r2SCAN ΔSCF run on amorphous InGaZnO4, O atom (neighbours Ga at 1.87 Å (which has 4 O), Ga at 1.93 Å (5 O), In at 2.09 Å (5 O); 2.91 Å from the defect) at an O vacancy holding one H (charge +1; as H on metal; the missing O was bonded to 2 In and 1 Ga; nearest metals Ga at 1.8 Å, In at 2.2 Å, In at 3.0 Å, Ga at 3.7 Å and Ga at 3.7 Å) (remark: not checked against measurements; a learned potential made the glass; without the cell's charged background, about 0.2 eV higher per unit of positive charge) finished: core-electron binding energy shift ΔCEBE of O 1s from the O mean in the defect-free film = 0.14 eV